First-principles data

the gas-phase dissociative electron attachment e⁻ + SnH3(NH2) → SnH3⁻ + NH2 / CCSD(T)//ωB97X-D3(BJ) (remark: not checked against measurements) / minimum energy thermochemically required for the reaction at 0 K 1.27 eV
dissociative (e,2e) reaction of gas-phase InFI leading to neutral InI and the F⁺ ion / r2SCAN-D4//ωB97X-D3(BJ) (remark: not checked against measurements) / minimum energy thermochemically required for the reaction at 0 K 20.59 eV
gas-phase dissociative ionization e⁻ + RuCp(CO) → RuCp⁺ + CO + 2 e⁻ / r2SCAN-D4//ωB97X-D3(BJ) (remark: not checked against measurements) / minimum energy thermochemically required for the reaction at 0 K 8.54 eV
gas-phase ion-pair formation e⁻ + SbHMe → SbH⁻ + CH3⁺ + e⁻ / CCSD(T)//ωB97X-D3(BJ) (remark: not checked against measurements) / minimum energy thermochemically required for the reaction at 0 K 10.72 eV
H atom elimination from GaHCl upon gas-phase electron capture to leave the GaCl⁻ anion / B2GP-PLYP-D3(BJ)//ωB97X-D3(BJ) (remark: not checked against measurements) / minimum energy thermochemically required for the reaction at 0 K 0.74 eV
O atom elimination from AsOF2 upon gas-phase electron capture to leave the AsF2⁻ anion / r2SCAN-D4//ωB97X-D3(BJ) (remark: not checked against measurements) / minimum energy thermochemically required for the reaction at 0 K 2.59 eV
electron-induced heterolytic cleavage SiClBr3 → SiBr3⁺ + Cl⁻ in the gas phase / PBE0-D3(BJ)//ωB97X-D3(BJ) (remark: not checked against measurements) / minimum energy thermochemically required for the reaction at 0 K 8.54 eV
gas-phase dissociative electron attachment e⁻ + TeEtF → TeEt + F⁻ / ωB97M-V//ωB97X-D3(BJ) (remark: not checked against measurements) / minimum energy thermochemically required for the reaction at 0 K 0.22 eV